DFT results

1. La₈SbP₃Te₄ in R-3m: r2SCAN+rVV10 formation energy -1.85 eV/atom